matlockite-type BaFI (P4/nmm, no. 129), -2.25% uniaxial strain along [110] by DFT-r2SCAN (remark: doubtful: it relaxed to a cell whose proportions differ from the given one's by over 8%) -> hole effective mass mh* harmonically averaged over directions 1.007 m0, energy relative to the unstrained structure 2.084 meV per atom, uniaxial stress (tension positive) -0.989 GPa
ordered ZrGe0.5Si0.5O4 (I-4, no. 82), -1.2% uniaxial strain along [001] by DFT-PBEsol (remark: doubtful) -> hole effective mass mh* harmonically averaged over directions 1.465 m0
ordered CsGeCl2.5Br0.5 (Cmmm, no. 65) by AM05 -> hole effective mass mh* harmonically averaged over directions 0.059 m0
double perovskite Rb2KScF6 (Fm-3m, no. 225) by optB88-vdW (remark: doubtful) -> hole effective mass mh* harmonically averaged over directions 5.643 m0
ordered Zr0.5Ti0.5O2 (P2/c, no. 13), +1% biaxial strain in the (010) plane by DFT-r2SCAN (remark: doubtful) -> hole effective mass mh* harmonically averaged over directions 1.791 m0
ordered ZnSe0.5Te0.5 (P3m1, no. 156) by DFT-PBEsol -> hole effective mass mh* harmonically averaged over directions 0.210 m0, Hill-averaged shear modulus GH 25.47 GPa, Hill-averaged Young's modulus 66.48 GPa, single-crystal elastic constant C11 92.64 GPa, single-crystal elastic constant C12 42.16 GPa
thortveitite-type zinc pyrovanadate by DFT-PBEsol (remark: doubtful) -> hole effective mass mh* harmonically averaged over directions 2.392 m0
Li4TaBiNb2O12 (R3, no. 146), +3% uniaxial strain along [0001], other dimensions held by r²SCAN+D3(BJ) -> hole effective mass mh* harmonically averaged over directions 2.058 m0, energy relative to the unstrained structure 7.525 meV per atom, uniaxial stress (tension positive) 7.441 GPa
Na2ZnBr4 (Pnma), +0.8% biaxial strain in the (001) plane by DFT-PBEsol -> hole effective mass mh* harmonically averaged over directions 1.085 m0, energy relative to the unstrained structure 0.080 meV per atom, mean in-plane stress σ∥ (positive = tensile) 0.167 GPa
ordered Mo0.25W0.75S2 (Imm2, no. 44) by r²SCAN+rVV10 -> hole effective mass mh* harmonically averaged over directions 0.693 m0
In4BP5 (Cm, no. 8), +2% biaxial strain in the (001) plane, other dimensions held by DFT-PBE -> hole effective mass mh* harmonically averaged over directions 0.094 m0, energy relative to the unstrained structure 8.085 meV per atom, mean in-plane stress σ∥ (positive = tensile) 2.796 GPa
ordered Ba0.5Sr0.5ZrO3 (P4/mmm, no. 123) by rSCAN (remark: doubtful) -> hole effective mass mh* harmonically averaged over directions 1.270 m0
HgZn4Se4Te (Imm2) by DFT-r2SCAN -> hole effective mass mh* harmonically averaged over directions 0.213 m0
GeSiO4 (P21), +2.25% shear strain between [001] and [010] by DFT-PBE (remark: doubtful) -> hole effective mass mh* harmonically averaged over directions 2.857 m0
NaSb (P21/c), -1.6% biaxial strain in the (100) plane by r²SCAN+rVV10 -> hole effective mass mh* harmonically averaged over directions 0.850 m0
LaBiGa2O6 (P4/mmm, no. 123), at 3 GPa by DFT-PBE (remark: doubtful) -> hole effective mass mh* harmonically averaged over directions 1.294 m0